Formula  Symmetry  Functional  Result
RuNbO$_{4}$  No. 109  r²SCAN  spontaneous magnetization 0.17 T; spin polarization at the Fermi level -100 %
SrNi$_{2}$Ga$_{5}$  No. 71  r²SCAN  unscreened Drude plasma frequency ħω_p 4.77 eV; lowest principal unscreened plasma frequency 4.19 eV; position of the lowest plasmon resonance 13.62 eV; plasmonic figure of merit −ε′/ε″ at 633 nm 0.44; solar absorptance at zero transmittance 37 %; visible light transmittance of a 10 nm film 28 %